Compound; Space group; Case; Method; me* [mₑ]
BiInKCs; R3m; -; BLYP; 0.49
hydrogen bromide phase III; -; -2.4% equibiaxial strain in (001); PBEsol+D3(BJ); 0.34